CuNi$_2$Ti$_3$(PO$_4$)$_6$ in P1, #1 was studied in r2SCAN+U, where its cell volume per atom equals 11.9 Å3/atom. Within DFT-r2SCAN, Fr2KCmF6 in I4/m is found to have a cell volume per atom of 22.6 Å3/atom. NiRu$_2$PtAl$_4$ in R$\bar{3}$m, #166 was studied in DFT-r2SCAN, where its cell volume per atom equals 13.0 Å3/atom. Within DFT-r2SCAN, Eu$_3$CrO$_6$ in Cmc2$_1$, #36 is found to have a cell volume per atom of 14.7 Å3/atom.